Calculated properties

formula, space group, system, method, result
orthorhombic LiC, Immm, -2% biaxial strain in the (001) plane, PBE, maximum first-shell bond length around carbon 1.255 Å; lattice strain perpendicular to the (001) planes 0.700 %
monoclinic ordered Ge0.5Si4.5C, Pm, +1% uniaxial strain along [100], PBEsol, maximum first-shell bond length around carbon 2.049 Å; ⟨ε⊥⟩ -0.337 %